Computed values

LaYAl2O6 (space group #31) by r2SCAN meta-GGA -> magnetic moment 0.00 μB per atom
Zn16ReP7N24 (space group Cm) by r2SCANh -> magnetic moment 0.00 μB per atom
Ta4VW2SnS2 (space group #123) by r2SCAN meta-GGA -> magnetic moment 0.00 μB per atom
Hf2ZrIn2N2 (space group R-3m) by r2SCAN meta-GGA -> magnetic moment 0.00 μB per atom
BaCu2Se2 (space group #62) by HSE06+D3 -> magnetic moment 0.00 μB per atom
CsBa8O8 (space group #65) by r2SCAN+rVV10 -> magnetic moment 0.00 μB per atom
ZrC (space group #194) by r2SCAN meta-GGA -> magnetic moment 0.00 μB per atom
CaCu5-type YCu5 (space group #191) by r2SCAN meta-GGA -> magnetic moment 0.00 μB per atom
W2Ni3Si Laves phase by r2SCAN meta-GGA (remark: the magnetic order is undecided) -> magnetic moment 0.26 μB per atom
Ti2CoBeAl2 (space group #63) by r2SCAN meta-GGA -> magnetic moment 0.31 μB per atom
KB4CN3 (space group #63) by r2SCAN meta-GGA -> magnetic moment 0.00 μB per atom
Cr8Mn4Si23 (space group #5) by r2SCAN meta-GGA -> magnetic moment 0.00 μB per atom
NiSbAsO4 (space group #26) by r2SCAN+U -> magnetic moment 0.00 μB per atom
CoGeO4 (space group I41md) by r2SCAN meta-GGA -> magnetic moment 0.17 μB per atom
Te (space group #166) by r2SCAN+rVV10 -> magnetic moment 0.00 μB per atom
CoScCrO4 (space group #74) by r2SCAN meta-GGA -> magnetic moment 0.00 μB per atom